crystal & space group & case & theory & remark & result \\
\hline
Ga$_{6}$P$_{5}$As & P3m1, #156 & shear strain of +2.25% between the [0001] and [1$\bar{1}$00] directions & PBEsol & doubtful & mean electronic relative permittivity 10.77; long-wavelength refractive index (mean over directions) 3.282 \\
Al$_{2}$NiPt & Pmn2$_{1}$, #31 & -1% biaxial strain parallel to (100) & PBEsol & - & volume 13.4 Å³/atom \\
SnPbAl$_{2}$O$_{6}$ & P4/mmm, #123 & - & r²SCAN & - & volume 13.7 Å³/atom \\
Ta$_{6}$CN$_{2}$ & P$\bar{3}$1c, #163 & - & r²SCAN & - & formation energy -0.94 eV/atom \\